First-principles data

| compound | space group | functional | shear modulus of elasticity [GPa] | Young's modulus of elasticity [GPa] |
|---|---|---|---|---|
| beta-bismuth iron oxide | - | r2SCAN+U | 76 | 200 |
| LuAsO4 | I41/amd | r²SCAN | 68 | 177 |
| skutterudite Sn₃Ir₂Te₃ | - | r²SCAN | 58 | 144 |
| Sc5Ge3 | P63/mcm | r²SCAN | 73 | 172 |
| LaPtSn | P-62m, hexagonal | r²SCAN | 47 | 122 |
| Cd3MnTe4 | Pmm2 | r²SCAN | 14 | 37 |
| K3Al2(PO4)3 | Pna21 | r2SCAN+rVV10 | 22 | 55 |
| NbMo₃ | Immm, orthorhombic | r²SCAN | 109 | 285 |